First-principles data

At the r2SCAN level, PdGaSn3 (C2/m) shows a formation energy per atom of -0.10 eV atom⁻¹.
At the r2SCAN level, Ca2GeP2 (P21/c) shows a formation energy per atom of -0.97 eV atom⁻¹.
At the r²SCAN+U+rVV10 level, RbTlCuCl4 (P21/m) shows a formation energy per atom of -1.27 eV atom⁻¹.
According to r²SCAN+rVV10, LaAuS2 (P21/m) has a formation energy per atom of -1.50 eV atom⁻¹.
According to r2SCAN, GdPS (Pnma) has a formation energy per atom of -1.78 eV atom⁻¹.
According to r²SCAN+rVV10, AuSn4Sb2 (C2/m) has a formation energy per atom of 0.04 eV atom⁻¹.
According to r2SCAN, La2MgGaN (P4/mmm) has a formation energy per atom of -0.84 eV atom⁻¹.
At the r2SCAN level, Zr2Rh2Ag (P4/mbm) shows a formation energy per atom of -0.62 eV atom⁻¹.
According to r2SCAN, SnSi2As4 (P-42m) has a formation energy per atom of -0.04 eV atom⁻¹.
At the r²SCAN+U+rVV10 level, (NH4)2MoF6 (P-3m1) shows a formation energy per atom of -1.52 eV atom⁻¹.
According to r2SCAN, Sr6Ag2N (P21/c) has a formation energy per atom of -0.35 eV atom⁻¹.
At the r2SCAN level, BaPt2Ga4 (Immm) shows a formation energy per atom of -0.74 eV atom⁻¹.